amorphous InGaZnO4 generated with a cooling rate of 3 K/ps, Zn atom (bonded to 4 O; 3.83 Å from the defect) at an O vacancy holding one H (charge -1; as H on metal; the missing O was bonded to 2 Ga and 1 Zn; nearest metals Ga at 1.6 Å, Zn at 1.7 Å, Ga at 2.1 Å, Ga at 3.1 Å and Zn at 3.5 Å) by HSE06 on r²SCAN geometries (remark: such values missed their lab check; a learned potential made the glass; it may ionize in a larger cell; metals trap two of the electrons, and in HSE06 such forms are almost never as stable as charge +1) => quadrupole coupling C_Q of ⁶⁷Zn 36.6 MHz